With PET-OMat-S (machine-learned potential), we obtain for CrTi2N3 (I4/mmm) (remark: without LO-TO splitting) a top zone-centre optical mode of 586 cm-1. With GGA-PBEsol, we obtain for the (010) surface of TaVO5 (P21/m) (5.6 Å film) a surface energy σ of 0.57 J/m^2. With GGA-PBEsol, we obtain for the MoNb(100) surface (Cmmm) (8.1 Å thin film) (remark: doubtful: it includes the strain energy of another functional's geometry) a surface energy σ of 3.26 J/m^2. With r²SCAN, we obtain for WTa2 (P4/mmm) a unit cell dimension a of 3.243 Å and a c lattice constant of 9.861 Å. With GGA-PBE, we obtain for a substitutional bromine impurity at the selenium site (next to 2 As and 4 Sb) in AsSbSeTe2 (C2) (on 1 of 6 sublattice sites) a ΔE_sub of -0.28 eV. Calculations on a substitutional fluorine impurity at the oxygen site in HCdOCl (P6_3mc) (on 1 of 8 sublattice sites) with GGA-PBEsol yield a calculated maximum gap around the Fermi energy of 2.150 eV and a calculated ε(lowest unoccupied) − ε(highest occupied) of 0.000 eV. With MACE-MPA-0 (machine-learned potential), we obtain for the SrLi4N2(110) surface (I4_1/amd) (5.4 Å thin film) a surface energy σ of 1.03 J/m^2. In experiments on Ta2O5 (β), the formation enthalpy is -489 kcal/mol (powder, 298.15 K, combustion bomb calorimetry). Calculations on Ta2O5 (Cmmm) with r²SCAN yield an E_f of -3.10 eV atom⁻¹.